DFT-PBEsol gives In<sub>2</sub>GaAs<sub>3</sub> in I-4m2, tetragonal (on the lattice of In2GaP3) an elastic constant C33 of 123.3 GPa, an elastic constant C44 of 37.63 GPa, a Poisson's ratio (Hill average) of 0.364, a longitudinal speed of sound in a polycrystal of 4.694 km/s, a transverse speed of sound in a polycrystal of 2.169 km/s and an elastic Debye temperature of 253.9 K.